compound  symmetry  system  functional  specific surface energy [J/m^2]
TiWAgCu2  I4mm  (110) surface, 7.7 Å film  PBEsol  1.98